Compound, Symmetry, Theory, Result
orthorhombic CoFe₂, Cmcm, r2SCAN, hyperbolic spectral bandwidth Δ(ħω) 0.00 eV; mean interband ε″ (800–2500 nm) 22
monoclinic CrSe₄Ti₂, C2/m, HSE06, calculated spin-resolved band gap (one channel) 1.56 eV
orthorhombic BaMo₆O₁₀, Pnma, r²SCAN+U, magnetic moment per atom 0.12 μB per atom
orthorhombic Fe₃MgRh₄, Pmmm, r2SCAN, mean atomic volume 13.7 A^3/atom
hexagonal Ni₁₂P₇Ti₂, P-6, r2SCAN, interband part of Im ε(ω) at a photon energy of 3 eV 14; interband part of Im ε(ω) at a photon energy of 5 eV 7.5
hexagonal AlGe₂Ru₃Sc₃, P-62m, r2SCAN, position of the reflectivity dip 510 nm; reflectance at the local minimum of the reflection spectrum 47 %
tetragonal AsNb₄Ni, P4/mcc, r2SCAN, nearest-neighbour As–As distance 2.53 Å; nearest-neighbour Ni–Ni distance 2.53 Å; d_NN(Nb–Ni) 2.60 Å
monoclinic Cl₄Cs₂S₂U, C2/m, HSE06, calculated energy band gap 2.83 eV
tetragonal Pd₉SbTi₂, P4/mmm, r2SCAN, compression modulus 182 GPa
trigonal AlGaN₂, P3m1, r2SCAN, Al quadrupolar coupling constant C_Q (absolute value) 1.02 MHz; highest NQR transition frequency for Al 0.306 MHz
orthorhombic Ru₂Si, Pnma, r2SCAN, interband part of Im ε(ω) at a photon energy of 0.5 eV 71; interband part of Im ε(ω) at a photon energy of 0.75 eV 61; interband part of Im ε(ω) at a photon energy of 1 eV 44; interband part of Im ε(ω) at a photon energy of 1.25 eV 42; interband part of Im ε(ω) at a photon energy of 1.5 eV 41; interband part of Im ε(ω) at a photon energy of 2 eV 32
rhombohedral K₄LaNp₃S₈, R-3m, r²SCAN+rVV10, magnetic moment per atom 0.75 μB per atom
HfCo2P2, I4/mmm, r2SCAN, worst-axis ρ_0λ 36.4 ×10⁻¹⁶ Ω m²
tetragonal Ba₂CaCr₂O₆, I4/mmm, r²SCAN+U, VB1–VB2 splitting in the spin channel of the VBM 0.07 eV
Y2Al, P63/mmc, r2SCAN, unscreened Drude plasma energy 2.87 eV; smallest principal Drude plasma energy ħω_p 2.55 eV; position of the lowest plasmon resonance 12.93 eV; LSPR quality factor −ε′/ε″ (λ = 633 nm) 0.09; total solar absorptance of an opaque surface 48 %; T_vis of a 10 nm film 34 %
monoclinic F₅Pt, C2/c, HSE06, largest magnitude of the magnetisation integrated over one Pt-centred atomic sphere 0.39 μ_B; largest magnitude of the magnetisation integrated over one F-centred atomic sphere 0.12 μ_B
hexagonal NiYZn, P-62m, r2SCAN, V_zz(Y) 1.02 ×10²¹ V/m²; (V_xx − V_yy)/V_zz at the Y site 0.69; V_zz(Zn) 1.66 ×10²¹ V/m²; (V_xx − V_yy)/V_zz at the Zn site 0.77; Zn quadrupolar coupling constant C_Q (absolute value) 4.90 MHz; highest NQR transition frequency for Zn 1.35 MHz
TiMnCoGa, Pmmm, r2SCAN, R(450 nm) 54 %; R(550 nm) 54 %; R(633 nm) 55 %; R(650 nm) 55 %
MnZn6Ga, Amm2, r2SCAN, Ga quadrupolar coupling constant C_Q (absolute value) 12.5 MHz; highest NQR transition frequency for Ga 6.32 MHz
hexagonal CeGeHIr, P-6m2, r2SCAN, per-atom electron population of the occupied Ge(4s) states 1.4; Ge 4s-band center vs. E_F (occupied states) -8.78 eV; per-atom electron population of the occupied Ge(4p) states 2.7; Ge 4p-band center vs. E_F (occupied states) -2.82 eV; per-atom electron population of the occupied H(1s) states 1.0; H 1s-band center vs. E_F (occupied states) -6.59 eV
cubic Co₈RuS₈, Fm-3m, r2SCAN, avg. Bader vol. (Co) 10.6 Å3; avg. Bader vol. (Ru) 14.2 Å3; avg. Bader vol. (S) 17.3 Å3
Ni2Pd9Bi, P4/mmm, r2SCAN, local magnetic moment on Ni 1.20 μ_B
tetragonal CH₅B₉Br₅Cs, P4/nmm, r²SCAN+rVV10 shifted to the HSE06 gap, long-wavelength refractive index 1.81; ion-clamped dielectric constant 3.27; n(589 nm) 1.84; zero-frequency electronic birefringence Δn(0) 0.006; birefringence Δn at 589 nm 0.008; Abbe no. 36
orthorhombic MgZn, Cmmm, r2SCAN, interband part of Im ε(ω) at a photon energy of 3 eV 6.8; interband part of Im ε(ω) at a photon energy of 5 eV 1.4